- wurtzite AlN alloyed with Ca and Ta at 4.17% and 2.08% of the cation sites, respectively, stress-free, Al$_{45}$Ca$_2$TaN$_{48}$ SQS supercell, one configuration: r2SCAN+rVV10 volume/cation 21.37 Å^3, axial ratio c/a 1.594, ū (cell-averaged internal parameter) 0.3829
- wurtzite AlN with Sc on 29.2% of the cation sites, stress-free, one quasi-random Al34Sc14N48 cell: r2SCAN+rVV10 volume/cation 22.73 Å^3, axial ratio c/a 1.545, ū (cell-averaged internal parameter) 0.3923
- polar o-Hf$_{0.5}$Zr$_{0.5}$O$_2$ with 6.25% of the cations replaced by La and 1.56% of the O sites left vacant as compensation, polar-phase (111) in-plane lattice, ε$_∥$ = -2%, this phase in its lowest-energy epitaxial orientation, single quasirandom Hf$_{15}$Zr$_{15}$La$_2$O$_{63}$ supercell: r2SCAN+rVV10 volume/cation 33.49 Å^3, mean of the two in-plane normal stresses (positive in tension) -7.5 GPa
- Ta-doped polar orthorhombic (Pca2_1) HfO$_2$ with Ta on 12.5% of the cation sites and compensating vacancies on 3.12% of the cation sites, no applied stress, one quasirandom Hf$_{27}$Ta$_4$O$_{64}$ supercell, lowest-energy route found for polarity inversion of 32 f.u., path unconstrained: r2SCAN+rVV10 V$_{TS}$ per cation 32.99 Å^3, calculated bandgap (at the transition state) 4.02 eV
- polar o-Hf$_{0.5}$Zr$_{0.5}$O$_2$ with 18.8% of the cations replaced by Sn, zero external stress, single Hf$_{13}$Zr$_{13}$Sn$_6$O$_{64}$ SQS cell, concerted ferroelectric switching by O migration across the cation layers via Pbcm: r2SCAN+rVV10 V$_{TS}$ per cation 32.66 Å^3, calculated bandgap (at the transition state) 3.91 eV
- polar orthorhombic (Pca21) Hf0.5Zr0.5O2 with Cr on 18.8% of the cation sites and compensating vacancies on 4.69% of the O sites, stress-free, one quasi-random Hf13Zr13Cr6O61 cell: r2SCAN+rVV10 volume/cation 32.82 Å^3, average anion off-centring along the polar direction, relative to the fluorite sites 0.194 Å, net spin magnetic moment of the simulation cell, parallel initial spins 18 μB
- tetragonal (P42/nmc) ZrO2 with Ga on 12.5% of the cation sites and Nb on 12.5% of the cation sites, stress-free, one quasi-random Zr24Ga4Nb4O64 cell: r2SCAN+rVV10 (remark: the tetragonal cell is distorted, and is tetragonal only on average) volume/cation 33.35 Å^3
- polar o-ZrO$_2$ with 12.5% of the cations replaced by Sb and 3.12% of the O sites left vacant as compensation, no applied stress, one quasirandom Zr$_{28}$Sb$_4$O$_{62}$ supercell, lowest-energy route found for polarity inversion of 32 f.u., path unconstrained: r2SCAN+rVV10 V$_{TS}$ per cation 34.77 Å^3, calculated bandgap (at the transition state) 2.56 eV
- Lu-substituted Al$_{0.75}$Sc$_{0.25}$N in the zinc blende structure, with a Lu cation site fraction of 2.08%, stress-free, Al$_{35}$Sc$_{12}$LuN$_{48}$ SQS supercell, one configuration: r2SCAN+rVV10 volume/cation 22.86 Å^3
- Ge-doped, O-deficient polar orthorhombic Pca2_1 ZrO$_2$ with Ge on 3.12% of cation sites and uncompensated vacancies on 1.56% of O sites, stress-free, Zr$_{31}$GeO$_{63}$ SQS supercell, one configuration: r2SCAN+rVV10 volume/cation 33.98 Å^3, average anion off-centring along the polar direction, relative to the fluorite sites 0.266 Å
- cation-anion co-doped Hf$_{0.5}$Zr$_{0.5}$O$_2$ (Nb on 12.5% of metal sites, N on 6.25% of anion sites) in the antipolar orthorhombic Pbca phase, stress-free, Hf$_{14}$Zr$_{14}$Nb$_4$O$_{60}$N$_4$ SQS supercell, one configuration: r2SCAN+rVV10 volume/cation 33.00 Å^3
- polar o-HfO$_2$ with 6.25% of the cations replaced by Yb and 1.56% of the O sites left vacant as compensation, σ = 0, Hf$_{30}$Yb$_2$O$_{63}$ SQS (one configuration), homogeneous P reversal through P4_2/nmc: r2SCAN+rVV10 (remark: the tetragonal structure is distorted; 4f levels left out) V$_{TS}$ per cation 33.44 Å^3, calculated bandgap (at the transition state) 4.44 eV
- wurtzite AlN with Sc on 16.7% of the cation sites, with the dopants filling whole columns along c, stress-free, Al40Sc8N48 cell, uniform polarization reversal through the layered hexagonal structure: r2SCAN+rVV10 V$_{TS}$ per cation 20.71 Å^3, (c/a)_TS 1.286, calculated bandgap (at the transition state) 2.21 eV
- Al/Ce co-doped HfO$_2$ (12.5/6.25 cat.%, antipolar o-phase, Pbca) with 3.12% of its O sites vacant for charge balance, stress-free, Hf$_{26}$Al$_4$Ce$_2$O$_{62}$ SQS supercell, one configuration: r2SCAN+rVV10 volume/cation 32.45 Å^3
- cubic rocksalt (B1) ZnO with lithium and gallium substituting 8.33% and 8.33% of the cations, respectively, stress-free, Zn$_{40}$Li$_4$Ga$_4$O$_{48}$ SQS supercell, one configuration: r2SCAN+rVV10 volume/cation 18.99 Å^3
- cubic rocksalt (B1) AlN with strontium and tin substituting 4.17% and 4.17% of the cations, respectively, stress-free, Al$_{44}$Sr$_2$Sn$_2$N$_{48}$ SQS supercell, one configuration: r2SCAN+rVV10 volume/cation 17.57 Å^3
- Sc:ZrO$_2$ in the antipolar Pbca phase, 6.25 cation% Sc, with compensating V_O on 1.56% of O sites, polar-phase (111) in-plane lattice, ε$_∥$ = +2%, this phase in its lowest-energy epitaxial orientation, single quasirandom Zr$_{30}$Sc$_2$O$_{63}$ supercell: r2SCAN+rVV10 volume/cation 34.50 Å^3, mean of the two in-plane normal stresses (positive in tension) 7.3 GPa
- Ga:ZrO$_2$ in the antipolar Pbca phase, 12.5 cation% Ga, with compensating V_O on 3.12% of O sites, stress-free, Zr$_{28}$Ga$_4$O$_{62}$ SQS supercell, one configuration: r2SCAN+rVV10 volume/cation 33.11 Å^3
- Sc/Ta co-substituted Pca2₁ Hf$_{0.5}$Zr$_{0.5}$O$_2$ (Sc on 6.25% of cation sites, Ta on 6.25% of cation sites), zero stress, single Hf$_{14}$Zr$_{14}$Sc$_2$Ta$_2$O$_{64}$ SQS cell, homogeneous polarization switching with polar and spacer layers interchanged: r2SCAN+rVV10 (remark: another path to the same state is lower) V$_{TS}$ per cation 35.41 Å^3, calculated bandgap (at the transition state) 4.62 eV
- wurtzite Zn0.67Mg0.33O with Ti on 2.08% of the cation sites and compensating vacancies on 2.08% of the cation sites, stress-free, one quasi-random Zn30Mg16TiO48 cell, uniform polarization reversal through the layered hexagonal structure: r2SCAN+rVV10 V$_{TS}$ per cation 22.65 Å^3, (c/a)_TS 1.357, calculated bandgap (at the transition state) 1.96 eV
- tetragonal (P42/nmc) Hf0.5Zr0.5O2 with Ni on 9.38% of the cation sites and compensating vacancies on 4.69% of the O sites, stress-free, one quasi-random Zr15Hf14Ni3O61 cell: r2SCAN+rVV10 (remark: the tetragonal cell is distorted, and is tetragonal only on average) volume/cation 32.69 Å^3, net spin magnetic moment of the simulation cell, parallel initial spins 6 μB
- wurtzite GaN with Zn on 8.33% of the cation sites and Zr on 8.33% of the cation sites, (0001) film at 0% biaxial strain, one quasi-random Ga40Zn4Zr4N48 cell: r2SCAN+rVV10 volume/cation 23.37 Å^3, axial ratio c/a 1.611, ū (cell-averaged internal parameter) 0.3800, mean of the two in-plane normal stresses (positive in tension) 0.0 GPa
- w-AlN:La with La at 16.7% of cation sites, (0001)-oriented film at +3% epitaxial strain, biaxial, one Al$_{40}$La$_8$N$_{48}$ special quasirandom structure, uniform switching through the hexagonal layered (h-BN-type) phase: r2SCAN+rVV10 V$_{TS}$ per cation 23.10 Å^3, (c/a)_TS 1.428, calculated bandgap (at the transition state) 2.49 eV
- tetragonal (P42/nmc) Hf0.5Zr0.5O2 with Be on 3.12% of the cation sites and compensating vacancies on 1.56% of the O sites, clamped to the polar phase's (001) plane at +2% biaxial strain, in its own lowest orientation, one quasi-random Zr16Hf15BeO63 cell: r2SCAN+rVV10 (remark: the tetragonal cell is distorted, and is tetragonal only on average) volume/cation 34.51 Å^3, mean of the two in-plane normal stresses (positive in tension) 6.5 GPa
- polar o-Hf$_{0.5}$Zr$_{0.5}$O$_2$ with 3.12% of the cations replaced by Ca and 1.56% of the O sites left vacant as compensation, (001) film with ε$_{xx}$ = ε$_{yy}$ = +2% in the film plane, one Zr$_{16}$Hf$_{15}$CaO$_{63}$ SQS supercell, homogeneous reversal via space group Pbcm, O atoms traversing the cation planes: r2SCAN+rVV10 V$_{TS}$ per cation 33.51 Å^3, calculated bandgap (at the transition state) 3.47 eV
- t-phase Hf$_{0.5}$Zr$_{0.5}$O$_2$ (P42/nmc) with 3.12% Sr (cation-site basis) and 1.56% compensating O vacancies (O-site basis), stress-free, Zr$_{16}$Hf$_{15}$SrO$_{63}$ SQS supercell, one configuration: r2SCAN+rVV10 (remark: the tetragonal cell is distorted, and is tetragonal only on average) volume/cation 33.70 Å^3
- polar o-Hf$_{0.5}$Zr$_{0.5}$O$_2$ with 3.12% of the cations replaced by Sr and 1.56% of the O sites left vacant as compensation, (001) film, biaxial strain ε = -3%, one quasi-random cation arrangement in a Zr$_{16}$Hf$_{15}$SrO$_{63}$ cell: r2SCAN+rVV10 volume/cation 32.44 Å^3, average anion off-centring along the polar direction, relative to the fluorite sites 0.304 Å, mean of the two in-plane normal stresses (positive in tension) -14.7 GPa
- layered hexagonal (held flat) AlN with Cr on 50% of the cation sites, stress-free, one quasi-random Al24Cr24N48 cell: r2SCAN+rVV10 volume/cation 20.36 Å^3, axial ratio c/a 1.222, net spin magnetic moment of the simulation cell, parallel initial spins 72 μB
- polar orthorhombic (Pca21) ZrO2 with Ti on 6.25% of the cation sites, (001) film at +3% biaxial strain, one quasi-random Zr30Ti2O64 cell: r2SCAN+rVV10 volume/cation 35.17 Å^3, average anion off-centring along the polar direction, relative to the fluorite sites 0.210 Å, mean of the two in-plane normal stresses (positive in tension) 9.3 GPa
- cubic zinc-blende AlN with 16.7% of the cations substituted by Mg and 16.7% by Hf, stress-free, Al$_{32}$Mg$_8$Hf$_8$N$_{48}$ SQS supercell, one configuration: r2SCAN+rVV10 volume/cation 22.97 Å^3
- polar orthorhombic (Pca21) Hf0.5Zr0.5O2 with Sc on 6.25% of the cation sites and compensating vacancies on 1.56% of the O sites, (111) film at -1% biaxial strain, one quasi-random Hf15Zr15Sc2O63 cell, uniform polarization reversal with oxygen crossing the cation planes, through Pbcm: r2SCAN+rVV10 V$_{TS}$ per cation 32.63 Å^3, calculated bandgap (at the transition state) 3.81 eV
- polar orthorhombic (Pca21) HfO2 with Ca on 3.12% of the cation sites and compensating vacancies on 1.56% of the O sites, stress-free, one quasi-random Hf31CaO63 cell, uniform polarization reversal through the tetragonal structure: r2SCAN+rVV10 V$_{TS}$ per cation 33.29 Å^3, calculated bandgap (at the transition state) 4.59 eV